Calculated properties

PBEsol ΔSCF on r²SCAN+rVV10 geometries predicts that a Ge atom (bonded to 4 Cl, and to O of the surface) of intact adsorbed GeCl4 on O-covered Ir(111) (0.25 ML, fcc sites, 2×2) (θ = 0.98 nm⁻²) (remark: not checked against measurements; a 3p hole stands in for the 3d one; at best metastable, as a reacted form is lower) has a XPS chemical shift of Ge 3d5/2 vs. Ge bonded to 4 Cl in GeCl₄(g) (adsorbate-free surface work function added) of -2.88 eV.